DFT results

Crystal & System & Theory & Remark & Soft-mode frequency along a [cm-1] & Soft-mode frequency along b [cm-1] & Soft-mode frequency along c [cm-1] & Soft-mode share of the ionic permittivity along a & Soft-mode share of the ionic permittivity along b & Soft-mode share of the ionic permittivity along c \\
\hline
rutile (101) TiO$_{2}$/SiO$_{2}$ SL & alternating 1 and 1 cation layers, zero stress, space group P21, axes of the ideal rutile cell & DFT (LDA) & the same calculation in r2SCAN+rVV10 missed its lab check; the cell is polar, so this may be a frozen ferroelectric's response; undoped rutile TiO2 comes out much too soft & 119 & 108 & 211 & 0.76 & 0.66 & 0.40 \\
rutile TiO2 with 1 Ce for Ti in 8 formula units & stress-free, space group Cm, the ideal rutile cell's axes a ≤ b & r2SCAN+rVV10 & this method missed its lab check; functionals disagree on how polar it is; the cell is polar, so this may be a frozen ferroelectric's response; its symmetry isn't settled; undoped rutile TiO2 comes out much too soft & 12 & 12 & 63 & 0.20 & 0.20 & 0.21 \\
perovskite BaTiO3 & (111) film at +2% biaxial strain, space group Cm, pseudocubic axes a ≤ b ≤ c & DFT-PBEsol & the same calculation in r2SCAN+rVV10 missed its lab check; the cell is polar, so this may be a frozen ferroelectric's response; r2SCAN+rVV10 missed a lab check of how strain shifts anatase's soft mode & 150 & 144 & 144 & 0.20 & 0.20 & 0.20 \\
perovskite BaZrO3 & (111) film at -2% biaxial strain, space group P-1, pseudocubic axes a ≤ b ≤ c & r2SCAN+rVV10 & this method missed its lab check; its symmetry isn't settled; r2SCAN+rVV10 missed a lab check of how strain shifts anatase's soft mode & 116 & 116 & 134 & 0.25 & 0.15 & 0.27 \\
a (001) superlattice of rutile TiO2 and ZrO2 & 3 and 1 cation planes in turn, stress-free, space group Imma, the ideal rutile cell's axes a ≤ b & DFT-PBEsol & the same calculation in r2SCAN+rVV10 missed its lab check; undoped rutile TiO2 comes out much too soft & 172 & 172 & 57 & 0.66 & 0.66 & 0.81 \\
rutile TiO$_{2}$ with 2 Ti replaced by Al and 1 oxygen vacancy in a supercell of 16 formula units & epitaxial (101) film at a biaxial strain of -2%, most stable of the arrangements tested, P1 structure, in the ideal rutile frame & r2SCAN+rVV10 & this method missed its lab check; the rutile cell can't hold a distortion that may lower it; for one orientation of the dopants; the cell is polar, so this may be a frozen ferroelectric's response; r2SCAN+rVV10 missed a lab check of how strain shifts anatase's soft mode; undoped rutile TiO2 comes out much too soft & 75 & 75 & 65 & 0.18 & 0.16 & 0.50 \\
Sr-site-substituted SrTiO$_{3}$ in the perovskite structure (4 Ba per 8 f.u.) & one quasi-random cell, (001) film clamped to the lattice of SrMoO3, space group Cc, pseudocubic axes a ≤ b & DFT-PBEsol & the same calculation in r2SCAN+rVV10 missed its lab check; for one orientation of the dopants; the cell is polar, so this may be a frozen ferroelectric's response; r2SCAN+rVV10 missed a lab check of how strain shifts anatase's soft mode; omits the quantum motion that keeps real SrTiO3 non-polar & 139 & 139 & 86 & 0.27 & 0.27 & 0.51 \\
rutile (100) TiO$_{2}$/ZrO$_{2}$ SL & 2 cation layers alternating with 2, unstressed Pc phase, parent rutile axes & r2SCAN+rVV10 & this method missed its lab check; the cell is polar, so this may be a frozen ferroelectric's response; undoped rutile TiO2 comes out much too soft & 183 & 165 & 244 & 0.25 & 0.15 & 0.21 \\
SrTiO$_{3}$ in the perovskite structure with 1 Zn and 2 La substituting for Ti and Sr, respectively, per 4 f.u. & most stable configuration found, fully relaxed, P1 symmetry, pseudocubic a ≤ b ≤ c & r2SCAN+rVV10 & this method missed its lab check; the cell is polar, so this may be a frozen ferroelectric's response; omits the quantum motion that keeps real SrTiO3 non-polar & 90 & 141 & 145 & 0.47 & 0.24 & 0.39 \\
rutile TiO2 with 2 La for Ti and 1 O vacancy in 8 formula units & lowest arrangement found, (110) film at -2% biaxial strain, space group P1, the ideal rutile cell's axes a ≤ b & DFT (LDA) & the same calculation in r2SCAN+rVV10 missed its lab check; the rutile cell is probably only metastable; the rutile cell is partly reconstructed; for one orientation of the dopants; r2SCAN+rVV10 missed a lab check of how strain shifts anatase's soft mode; undoped rutile TiO2 comes out much too soft & 226 & 226 & 122 & 0.08 & 0.08 & 0.15 \\
rutile TiO$_{2}$ with 2 Ti replaced by Al and 1 oxygen vacancy in a supercell of 8 formula units & lowest-energy configuration found, (001) film under 0% biaxial strain, space group Cm, ideal rutile axes with a ≤ b & DFT (LDA) & the same calculation in r2SCAN+rVV10 missed its lab check; r2SCAN+rVV10 missed a lab check of how strain shifts anatase's soft mode; undoped rutile TiO2 comes out much too soft & 271 & 271 & 126 & 0.11 & 0.11 & 0.13 \\
anatase polymorph of TiO$_{2}$ with 1 O-site vacancy and substitution of 1 Ti by Be per 8 formula units & stress-free P1 structure, lowest-energy arrangement identified, parent anatase axes, a ≤ b & DFT-PBEsol & the same calculation in r2SCAN+rVV10 missed its lab check & 237 & 200 & 411 & 0.09 & 0.12 & 0.29 \\